First-principles data

- InGa5N6 (space group C2, #5), (100) surface plane, 14.6 Å thick film: PBEsol electron affinity 4.66 eV
- CaAg2S2 (space group P-3m1, #164), (11-20) surface plane, 4.1 Å thick film: r²SCAN+SOC electron affinity 3.31 eV
- Li2O (space group P4_2/mnm, #136), (101) surface plane, 10.0 Å thick film: sX-LDA electron affinity 1.10 eV
- KTlCdSnTe4 (space group I222, #23), (010) surface plane, 8.4 Å thick film: HSE06 electron affinity 3.84 eV
- Na2AgCl3 (space group Immm, #71), (001) surface plane, 11.7 Å thick film: PBEsol electron affinity 2.40 eV
- Sr2ScO3Cl (space group P4/nmm), (100) surface, 4.1 Å film: PBEsol electron affinity 1.93 eV
- Ga2SSe2 (space group Cm, #8), (010) surface plane, 9.4 Å thick film: HSE12s electron affinity 3.55 eV
- Cs3Au2Br (space group P4/mmm), (110) surface, 8.9 Å film: HSE06 electron affinity 1.82 eV